First-principles data

We ran r2SCAN meta-GGA on Mo3Si5 (molybdenum silicide) [P4/mmm] and found that its current spin polarization P (majority minus minority) is 0.00 %, its smallest principal plasma frequency is 3.27 eV, its maximum plasma frequency over all directions is 4.82 eV, its product of bulk resistivity and electron mean free path is 13.7 10⁻¹⁶ Ω m², its resistivity times electron mean free path along the axis where the product is smallest is 10.9 10⁻¹⁶ Ω m² and its ρλ along the worst axis is 28.8 10⁻¹⁶ Ω m². We ran r2SCAN meta-GGA on MnIr5 intermetallic [P2/m] and found that its current spin polarization P (majority minus minority) is 0.00 %, its smallest principal plasma frequency is 3.66 eV, its maximum plasma frequency over all directions is 6.50 eV, its product of bulk resistivity and electron mean free path is 8.4 10⁻¹⁶ Ω m², its resistivity times electron mean free path along the axis where the product is smallest is 6.4 10⁻¹⁶ Ω m² and its ρλ along the worst axis is 15.6 10⁻¹⁶ Ω m². When HfNiCu2 [Pmmn] is calculated with r2SCAN meta-GGA, the current spin polarization P (majority minus minority) is 0.00 %, the smallest principal plasma frequency is 3.43 eV, the maximum plasma frequency over all directions is 5.05 eV, the product of bulk resistivity and electron mean free path is 14.3 10⁻¹⁶ Ω m², the resistivity times electron mean free path along the axis where the product is smallest is 9.6 10⁻¹⁶ Ω m² and the ρλ along the worst axis is 19.8 10⁻¹⁶ Ω m². When Ir2Al9 [P21/c] is calculated with r2SCAN meta-GGA, the current spin polarization P (majority minus minority) is 0.00 %, the smallest principal plasma frequency is 2.42 eV, the maximum plasma frequency over all directions is 3.69 eV, the product of bulk resistivity and electron mean free path is 30.3 10⁻¹⁶ Ω m², the resistivity times electron mean free path along the axis where the product is smallest is 22.6 10⁻¹⁶ Ω m² and the ρλ along the worst axis is 41.7 10⁻¹⁶ Ω m². When ordered Hf0.5Zr0.5Ni [Pmc2_1] is calculated with r2SCAN meta-GGA, the current spin polarization P (majority minus minority) is 0.00 %, the smallest principal plasma frequency is 2.83 eV, the maximum plasma frequency over all directions is 3.54 eV, the product of bulk resistivity and electron mean free path is 17.4 10⁻¹⁶ Ω m², the resistivity times electron mean free path along the axis where the product is smallest is 14.3 10⁻¹⁶ Ω m² and the ρλ along the worst axis is 22.2 10⁻¹⁶ Ω m². When Ti3W2NiCu3 intermetallic [Cmcm] is calculated with r2SCAN meta-GGA, the current spin polarization P (majority minus minority) is 0.00 %, the smallest principal plasma frequency is 1.84 eV, the maximum plasma frequency over all directions is 4.11 eV, the product of bulk resistivity and electron mean free path is 15.6 10⁻¹⁶ Ω m², the resistivity times electron mean free path along the axis where the product is smallest is 11.4 10⁻¹⁶ Ω m² and the ρλ along the worst axis is 48.7 10⁻¹⁶ Ω m². When MoNi12Zn3 [P4/mmm] is calculated with r2SCAN meta-GGA, the current spin polarization P (majority minus minority) is 0.00 %, the smallest principal plasma frequency is 1.21 eV, the maximum plasma frequency over all directions is 3.02 eV, the product of bulk resistivity and electron mean free path is 18.3 10⁻¹⁶ Ω m², the resistivity times electron mean free path along the axis where the product is smallest is 13.0 10⁻¹⁶ Ω m² and the ρλ along the worst axis is 100.3 10⁻¹⁶ Ω m². We ran r2SCAN meta-GGA on C14 Co3W2Si and found that its current spin polarization P (majority minus minority) is 17 %, its smallest principal plasma frequency is 2.66 eV, its maximum plasma frequency over all directions is 3.32 eV, its product of bulk resistivity and electron mean free path is 14.0 10⁻¹⁶ Ω m², its resistivity times electron mean free path along the axis where the product is smallest is 11.3 10⁻¹⁶ Ω m² and its ρλ along the worst axis is 15.8 10⁻¹⁶ Ω m². We ran r2SCAN meta-GGA on TiTaAl2 intermetallic [Pmmn] and found that its current spin polarization P (majority minus minority) is 0.00 %, its smallest principal plasma frequency is 3.05 eV, its maximum plasma frequency over all directions is 5.06 eV, its product of bulk resistivity and electron mean free path is 13.3 10⁻¹⁶ Ω m², its resistivity times electron mean free path along the axis where the product is smallest is 8.3 10⁻¹⁶ Ω m² and its ρλ along the worst axis is 21.7 10⁻¹⁶ Ω m². When Mn2Co intermetallic [I4/mmm] is calculated with r2SCAN meta-GGA, the current spin polarization P (majority minus minority) is 0.00 %, the smallest principal plasma frequency is 0.77 eV, the maximum plasma frequency over all directions is 1.32 eV, the product of bulk resistivity and electron mean free path is 97.0 10⁻¹⁶ Ω m², the resistivity times electron mean free path along the axis where the product is smallest is 82.3 10⁻¹⁶ Ω m² and the ρλ along the worst axis is 150.7 10⁻¹⁶ Ω m². We ran r2SCAN meta-GGA on Co3Si (cobalt silicide) [P6_3/mmc] and found that its current spin polarization P (majority minus minority) is 74 %, its smallest principal plasma frequency is 4.04 eV, its maximum plasma frequency over all directions is 5.92 eV, its product of bulk resistivity and electron mean free path is 12.0 10⁻¹⁶ Ω m², its resistivity times electron mean free path along the axis where the product is smallest is 8.5 10⁻¹⁶ Ω m² and its ρλ along the worst axis is 15.1 10⁻¹⁶ Ω m². When TiTa3Co8Ga3Si [Pm-3m] is calculated with r2SCAN meta-GGA, the current spin polarization P (majority minus minority) is 100 %, the smallest principal plasma frequency is 2.90 eV, the maximum plasma frequency over all directions is 2.90 eV, the product of bulk resistivity and electron mean free path is 28.0 10⁻¹⁶ Ω m², the resistivity times electron mean free path along the axis where the product is smallest is 28.0 10⁻¹⁶ Ω m² and the ρλ along the worst axis is 28.0 10⁻¹⁶ Ω m².